Crystal; Symmetry; System; Functional; Remark; Result
SiO2(101) (α-cristobalite, 4.9 single silanols/nm²); -; band of the symmetric O-H stretch of hydrogen-bonded OH2 bonded to La (one mode per cell) at the reacting site before the step La-O-H* + HfCl4 → La-O-HfCl3* + HCl (earlier: LaCp3 binds at O-H and loses Cp as CpH, then H2O replaces the grafted group's Cp with OH, releasing CpH (twice)), 1.6 nm² per periodic cell; r²SCAN+rVV10; "such values missed their lab check in r2SCAN+rVV10; other bonds also changed, which the equation doesn't show"; "vibrational frequency in the harmonic approximation 3598 cm^-1; harmonic wavenumber after deuteration (H → D) 2597 cm^-1"
an In vacancy near the interface of HfO2 on In-terminated InAs(001); -; 6.7 Å into the InAs from interface 2, the lower cation-terminated (001) face of InAs against HfO2, at a site bonded to 4 As; HSE06; "one site in one model; the defect moves or rebonds away from this site; a broken-symmetry spin state; this method missed its lab check"; "effective Hubbard correlation energy U of the defect at charge 0 -0.09 eV; effective Hubbard correlation energy U of the defect at charge -1 -0.52 eV"
amorphous mixed oxide of indium, gallium and zinc in the atomic proportions 3:1:1; -; "O atom (bonded to 1 In, 1 Ga and 2 Zn; 3.53 Å from the defect) at interstitial H (charge -1; as H on metal; nearest metals Zn at 1.7 Å, In at 1.8 Å, Zn at 2.8 Å, Ga at 3.1 Å and In at 3.2 Å)"; LAK on r²SCAN geometries; "such values missed their lab check; a learned potential made the glass; usually not the lowest form at this charge; the sign means little, as η is near 1"; ¹⁷O NMR quadrupolar coupling parameter C_Q 1.99 MHz
Si(001) 2x1 (rest of the surface covered with H); -; "reaction Ge2H5* + H* → GeH2* + GeH4(g) (elimination from an adsorbed fragment; the group's GeH3 leaves with the other site's H, and its Ge atom bonds to that site) at the two atoms of one dimer (Si-Ge2H5 and Si-H), A_cell = 2.36 nm²"; HSE06-D3(BJ)//r²SCAN+rVV10 with a ωB97M-V cluster correction; "not checked against measurements; a higher saddle may lie on the way; the saddle covers only part of the step"; Ea 2.71 eV
monoclinic HfO2; -; F at the O position complexed with Nb at the Hf position, most stable configuration of each charge state; HSE06; "the supercell may bias an open shell's anisotropy; not checked against measurements"; "hydrostatic strain-induced shift in formation energy for charge state q = +1 at ΔV/V = -1.5%, with EF at the valence band maximum -31 meV; hydrostatic strain-induced shift in formation energy for charge state q = +1 at ΔV/V = +1.5%, with EF at the valence band maximum 18 meV; change in defect formation energy at -2% biaxial strain in the (001) plane for charge state +1, with the Fermi level at the VBM -124 meV; change in defect formation energy at +2% biaxial strain in the (001) plane for charge state +1, with the Fermi level at the VBM 36 meV; formation energy change ΔE_form at the VBM for defect charge +1 (uniaxial stress ∥ [100], -1% strain) -29 meV; formation energy change ΔE_form at the VBM for defect charge +1 (uniaxial stress ∥ [100], +1% strain) 25 meV"
amorphous InZnO_x (In/Zn = 2/1); -; "O atom (bonded to 3 In; 3.64 Å from the defect) at an O vacancy with one H 2.5 Å away (charge -1; as H on metal; the missing O was bonded to 4 In; the metals nearest to the vacant site are In at 1.6 Å, In at 1.9 Å, In at 2.4 Å, In at 2.6 Å and Zn at 3.6 Å)"; LAK on r²SCAN geometries; "such values missed their lab check; a learned potential made the glass; it may ionize in a larger cell; metals trap two of the electrons, and in HSE06 such forms are almost never as stable as charge +1"; ¹⁷O NMR quadrupolar coupling parameter C_Q 5.02 MHz
wurtzite ZnO doped with Ce (2.08% of cation sites), charge-compensated by cation vacancies (2.08% of cation sites); -; fully relaxed, one Zn46CeO48 SQS, lowest unconstrained polarization switching pathway found for 48 f.u.; HSE06 on r²SCAN+rVV10 geometries; -; calculated bandgap energy (at the transition state) 2.62 eV
4H-SiC; P63mc; Al on Si's site next to Mg on Si's site, in its lowest form at each charge; HSE06; "the spin is unsure; not checked against measurements"; "Ω_rel for q = -1 with EF at the valence-band maximum 11.3 Å3; defect relaxation volume in charge state -1 at EF = E_CBM 10.9 Å3; strain derivative of the defect formation energy, dE_f/dε, for biaxial tension in the (001) plane, q = -1, EF at the VBM -300 meV/%; lowest slope of formation energy vs. tensile strain among defect orientations, uniaxial stress along [100], charge -1, Fermi level at the valence band maximum -153 meV/%; max ∂E_form/∂ε for [100] uniaxial stress, tension positive, maximum taken over orientations, charge state q = -1, εF = VBM -102 meV/%"
alpha-Al2O3; R-3c; Mg at the Al position complexed with Mg at the Al position, charge 0, spin 1, about Ci symmetry, nucleus: O with 4 Al at 1.85 to 2.00 Å, 2.62 Å from the atom with the most spin, mean of 2 alike; HSE06; -; "¹⁷O isotropic hyperfine coupling constant -0.70 MHz; anisotropic ¹⁷O hyperfine coupling constant b (A∥ = a + 2b) -2.62 MHz; ¹⁷O quadrupolar coupling constant CQ 2.18 MHz; asymmetry of the EFG tensor 0.57; Voronoi spin population of the atom 0.026 electrons; p contribution to the site's PAW-sphere spin magnetisation 0.025 electrons"
zincblende BN; -; interstitial H atom complexed with an interstitial H atom, charge 0, C3v symmetry, atom: the defect's H nearest to B, with 1 B as neighbours; r2SCAN; -; "Einstein frequency along the stiffest axis (all other atoms fixed) 3167 cm^-1; Einstein-oscillator wavenumber ν̃_E for one atom vibrating along its second-stiffest axis in an otherwise rigid lattice 1828 cm^-1; single-atom vibrational frequency in the softest direction with all other atoms frozen 1816 cm^-1"
clean Mo(110) surface; -; band of the C-O stretch of CO bonded to W (2 modes per cell) at the reacting site after the step W(CO)6 → W(CO)5* + CO*, 1.1 nm² per periodic cell; PBEsol; "not checked against measurements; the product may have lower forms"; per-cell infrared absorption intensity for light polarized normal to the surface 650 km/mol
wet-etch reaction in which liquid water breaks the Ge-Ge bond of germanium modeled as a Ge(GeH3)(OH)2-GeH3 cluster; -; associative pathway in pure water, 4 extra explicit H2O; LC-ωPBE-D3(BJ)/SMD//B3LYP-D4; "this method missed its lab check; ωB97M-V's barriers for Ge and SiGe are far above those from measured etch rates"; "Gibbs free energy of activation ΔG‡ at 25 °C for the greatest climb from the reactants or any previously reached minimum 152.1 kJ mol⁻¹; per-bond log10 TST rate (rate in s⁻¹) in water alone at T = 25 °C -13.8"
AlSb; F-43m; recoiling Al atom, bonded to 4 Sb, 144-atom cell at 0 K, kicked about 3° off [100], 53° from pointing at a bonded neighbour, on a line that passes 2.0 Å from the Sb atom 4.7 Å ahead, one trajectory after a recoil of 14.3 eV; r²SCAN molecular dynamics; -; "kinetic energy of the primary knock-on atom at 36.54 fs 8.65 eV; kinetic energy of the primary knock-on atom at 53.52 fs 2.96 eV; kinetic energy of the primary knock-on atom at 83.16 fs 0.61 eV; kinetic energy of the primary knock-on atom at 119.83 fs 0.20 eV; kinetic energy of the primary knock-on atom at 183.13 fs 0.11 eV; kinetic energy of the primary knock-on atom at 270.79 fs 0.62 eV"
N diffusion in Ru (bulk); -; -; PBEsol; the same calculation in r2SCAN missed its lab check; migration energy of the N interstitial 1.06 eV
a free-standing (010) film of 6 cation layers cut from polar orthorhombic (Pca21) HfO2; -; polar axis c, 2×1 cell, bare, doped with 2 La for Hf and 1 O vacancy per 53 Å² cell, dopants in the outermost cation layer at the face with the higher vacuum level before doping; one-shot HSE06 on r²SCAN+rVV10 orbitals and geometries; "the same calculation in r2SCAN+rVV10 missed its lab check; includes a lasting rearrangement of the host; includes the doped film's leaving its phase with the dopants in the middle"; segregation energy, E(La at site) − E(La at slab centre) -0.262 eV per La
a shorted capacitor of polar (Pca21) Hf0.5Zr0.5O2 (001) between Ti-ended TiN(111) electrodes; -; 8 cation planes thick, ordered alloy, rock-salt TiN strained to fit the film, abrupt single-domain model, polarization counted from cubic fluorite, with La in place of all the outermost cations and 1/2 O removed for each outermost cation at its top interface, polarized toward the top interface, at the interface that the polarization points toward; r²SCAN+rVV10; "not checked against measurements; the film reconstructed here"; "interfacial O–Ti contact density (O in the film, Ti in the electrode) 11.4 per nm²; shortest O(film)–Ti(electrode) distance 2.04 Å; mean separation of film O and electrode Ti atoms in contact across the interface 2.14 Å; interfacial La–Ti contact density (La in the film, Ti in the electrode) 30.3 per nm²; shortest La(film)–Ti(electrode) distance 3.15 Å; mean separation of film La and electrode Ti atoms in contact across the interface 3.70 Å"